| compound | system | functional | remark | result |
|---|---|---|---|---|
| amorphous In-Ga-O with In:Ga = 1:5 | O atom (bonded to 1 In and 2 Ga at 1.88 to 2.07 Å), no defects, quench #5 | DFT-r2SCAN | such values missed their lab check; a learned potential made the glass | C_Q(¹⁷O) 5.32 MHz; asymmetry η<sub>Q</sub> of the quadrupole coupling tensor 0.27 |
| near-interfacial V_O with a neighboring 2 O → 2 N substitution in the a-SiO<sub>2</sub>/a-InGaZnO<sub>4</sub> stack (model 2) | 0.5 Å into the a-InGaZnO<sub>4</sub> from interface 2 | HISS | one site in one model; a metastable level in HSE06; involves a charge at which two N have bonded as N2 or its anion; a nearby site is lower; a lower state of another sort isn't counted; the defect moves or rebonds away from this site; includes a wider rearrangement of the stack; an unsure charge correction; the same calculation in HSE06 missed its lab check | thermodynamic charge-state transition energy (+4/+3) measured from the valence band top of amorphous InGaZnO<sub>4</sub> 1.85 eV |
| bare ZrN(100) | ordered monolayer of the thiol C6H6S (R-SH → RS* + ½ H2, R = phenyl) | BEEF-vdW on rev-vdW-DF2 geometries | this kind of calculation missed its lab check | surface coverage that minimizes the energy per molecule (out of 3.18, 3.82 and 4.77) 3.18 molecules/nm² |
| interstitially incorporated Mo in amorphous Al<sub>2</sub>SiO<sub>5</sub> | in the +3 charge state, mean over the most stable site of each cell | DFT-r2SCAN | this method missed its lab check; a learned potential made the glass | distance from Mo to its nearest neighbor 2.01 Å |
| vitreous HfSiO<sub>4</sub> | reaction Si-O + NH3 → Si-NH2 + H-O of one molecule with one Si-O bond, for one 1.59 Å Si–O bond chosen for a low-energy transition state, attacked Si bonded to 4 O, leaving O bonded to 1 Si and 1 Hf with a bond angle of 117° | r²SCAN on r²SCAN+rVV10 geometries | not checked against measurements; a learned potential made the glass; other bonds change too; the search is unsure in glasses with a metal | E(pre-reaction complex) − E(empty glass) − E(free molecule) -1.47 eV |
| ZnO:Tl (P63mc, [Tl] = 1.2×10²¹ cm⁻³, 2.78% of Zn sites) | periodic arrangement of neutral dopant atoms, cell size and shape as in the undoped r2SCAN bulk | DFT-r2SCAN | not checked against measurements | mean lattice strain Δa/a on cell relaxation 0.473 %; stress-free strain along c 0.565 %; relative linear expansion perpendicular to c expected on cell optimization 0.427 %; lattice strain Δa/a<sub>0</sub> normalised by the number of dopant atoms per unit volume 4.02 Å3; theoretical bandgap shift caused solely by the dopants' lattice strain -0.023 eV |
| (-111) surface of monoclinic HfO<sub>2</sub>, hydroxylated with 2.3 terminal and 2.3 bridging OH per nm² | reaction O-H* + SiH3Cl → O-SiH3* + HCl (first ligand exchange), A<sub>cell</sub> = 1.31 nm² | RPBE//r²SCAN+rVV10 | not checked against measurements | adsorption energy E<sub>ads</sub> of the reactant (negative = exothermic) -0.07 eV; reaction energy from separated reactants to separated products at the most favorable site found 0.44 eV |
| O-modified TiN(100) (N → 2 O, 1.4 per nm²), initially bare | recoil ejection of TiO2 from the surface, 13.15 eV recoil along the outward surface normal applied to TiO<sub>2</sub> as a unit, bridging ligands included, 4 Ti-N and 4 O-Ti surface bonds, Ti 1.65 Å beneath the topmost atom, 0.71 nm² supercell, T = 0 K, single MD trajectory | r²SCAN molecular dynamics | - | vertical displacement of TiO<sub>2</sub> at 9.37 fs 0.520 Å; vertical displacement of TiO<sub>2</sub> at 19.65 fs 1.04 Å; vertical displacement of TiO<sub>2</sub> at 31.22 fs 1.55 Å; vertical displacement of TiO<sub>2</sub> at 44.32 fs 2.04 Å; vertical displacement of TiO<sub>2</sub> at 59.04 fs 2.52 Å; vertical displacement of TiO<sub>2</sub> at 77.97 fs 3.05 Å |
| the reaction OH* → H* + O* on Al/Rh-terminated RhAl(110) precovered with 8.9 O per nm² | 1.01 nm² cell | r²SCAN+rVV10//rev-vdW-DF2 | not checked against measurements; the surface itself rearranges; the layer rearranges into a higher form than its reference, and a lower one may exist; may include a further rebuilding of the surface | reaction energy for separately adsorbed reactants and products 0.57 eV |
| zinc-blende ZnS | S monovacancy, charge 0, atom: Zn with 3 S at 2.26 Å, 2.7 Å from the defect | r²SCAN ΔSCF | such values missed their lab check, which had only other elements | Zn 2p core-level binding energy shift from the defect-free crystal 0.59 eV; initial-state contribution to the Zn 2p core-level shift relative to the perfect crystal 0.64 eV; final-state contribution to the Zn 2p core-level shift relative to the perfect crystal -0.05 eV |
| interstitial O at the Σ5 (310)[001] symmetric tilt grain boundary in fcc Cu | one O atom per 0.20 nm² of boundary, pulled along its normal at 0 K with the lateral lattice held, 40-site bicrystal 3.6 Å across at its narrowest with boundaries 12 Å apart, strain counted from the clean bicrystal's length | DFT-r2SCAN | - | distance between the Cu-O neighbours that the load stretches most (at 0% strain) 2.04 Å; max. cavity radius r<sub>max</sub> (to nearest nucleus, ε = 0%) 2.1 Å |
| O-site vacancy near the SiO<sub>2</sub> (nitrided)/SiC (4H, polar faces) interface | 0.6 Å into the amorphous SiO2 from interface 2, the C face, (000-1), of 4H-SiC against nitrided SiO2, total charge 0, reaction: Si-C + H2O → Si-OH + H-C | DFT-HSE06 | one path at one site in one model; an end point may not be fully relaxed; may include a change elsewhere in the stack; the path dips below its start; not checked against measurements | initial-state energy on the reaction path, measured from the bare neutral site and isolated H<sub>2</sub>O 0.70 eV |